Rh$_3$Cu (P$\bar{6}$m2, No. 187), neutral Rh vacancy (next to 3 Cu and 9 Rh), 36-atom supercell / r2SCAN meta-GGA (remark: doubtful: the average over energy may be far from the value at the Fermi level itself, and can even change the other way) / density of electronic states g(E) within roughly 0.4 eV on either side of the Fermi level: 1.417 states/eV per atom
Mg$_4$Pd$_9$AuP$_4$ (Cmmm, No. 65), dopant pair: middle / r2SCAN+D3(BJ)-ATM+SOC / density of electronic states g(E) within roughly 0.4 eV on either side of the Fermi level: 0.231 states/eV per atom